[HSE06] V2O5 (space group C2, no. 5): net moment = 0.0 μB/atom